## Fe2 Ni2 Pd3 Rh1 [Pmmm]
MACE-MPA-0 (machine-learned potential) results
bulk modulus: 179 GPa

## Mn6TaPtN2 [P4/mmm], on the lattice of Mn6RuPtN2
DFT (PBE) results
remark: doubtful
mean distance to the nearest neighbour: 2.094 Å
mean distance from the Ta site to its 12 nearest neighbours: 2.696 Å

## thallium metaphosphate (TlPO₃) [P-42₁c], under uniaxial strain of +0.5% in the [001] direction
DFT (PBEsol) results
hole mass (harmonic mean over directions): 1.276 m_e
energy relative to the unstrained cell: -0.018 meV/atom
uniaxial stress, positive in tension: 0.101 GPa

## Mg1 S3 Ti1 [Cm]
r2SCAN meta-GGA results
density: 2.795 g/cm³
mean distance to the nearest neighbour: 2.385 Å
lattice constant a: 18.54 Å
lattice constant b: 3.529 Å
lattice constant c: 6.122 Å
β of the conventional cell: 92.88 °